We ran PBEsol+DMFT on Nb3SeS [Cmcm] and found that its max. long-lived d moment (PM state) is 0.084 μB, its largest instantaneous d-electron local moment is 1.709 μB and its mass enhancement m*/m is 1.094.

When Co2RuMgC [P4/mmm] (+3% biaxial strain in the (001) plane, other dimensions held) is calculated with PBEsol, the average nearest-neighbor distance ⟨dNN⟩ is 2.114 angstrom, the shortest Ru–neighbor distance in the first coordination shell is 1.987 angstrom and the maximum first-shell bond length around ruthenium is 1.987 angstrom.

We ran r2SCAN+D3(BJ) on InSiTe3 [P-31m] (+4.5% shear strain between [11-20] and [1-100]) and found that its median optical excitation energy is 3.595 eV, its elastic strain energy is 5.532 meV atom⁻¹ and its shear stress is 1.256 GPa.

We ran LDA on Os2Sc [Fd-3m] and found that its bulk modulus B0 is 264 GPa.

We ran PBEsol on Au3PO4 [I-42m] and found that its D(E) averaged from about 0.2 eV below to about 0.2 eV above EF is 0.320 states/eV per atom.

When Mn6Al2BC [R-3m] is calculated with PBEsol, the ΔHf is -0.2 eV/atom.

We ran PBEsol on La3B2C2O2 [C2/m] and found that its D(E) averaged from about 0.2 eV below to about 0.2 eV above EF is 0.292 states/eV per atom.

When Ru2ScKO6 [P4/mmm] (at 6 GPa) is calculated with AM05, the calculated energy band gap is 0.0 eV.

When Y2Ni4AlSi3 [P-4m2] is calculated with HSE06, the D(E) averaged from about 0.2 eV below to about 0.2 eV above EF is 0.358 states/eV per atom.

When CaMnO2 [P4/mmm] (on the lattice of CaFeO2) is calculated with TPSS, the D(E) averaged from about 0.2 eV below to about 0.2 eV above EF is 0.293 states/eV per atom, the Fermi velocity averaged over the Fermi surface is 2.881 10⁵ m/s, the spin polarization ratio near the Fermi energy is -45.43 % and the largest on-site spin moment is 3.108 μB.

When K2LiMnH6 [P-3m1] is calculated with PBEsol (remark: doubtful: the smearing may have much effect on the result), the mL (most magnetic element) is 0.010 μB.

When CSe2 [P42/mnm] is calculated with HSE06+D3, the calculated energy band gap is 3.2 eV.